1. ordered Sb₂S₀.₅Se₀.₅Te₂ in Pm: PET-OMAD-S+D3(BJ) (machine-learned potential) energy of formation -0.2 eV/atom
2. ordered Hf₀.₇₅Ti₀.₂₅Se₁.₂₅Te₀.₇₅ in P3m1, 2 GPa: DFT-LDA density of states within about 0.4 eV of the Fermi level 0.322 states/eV per atom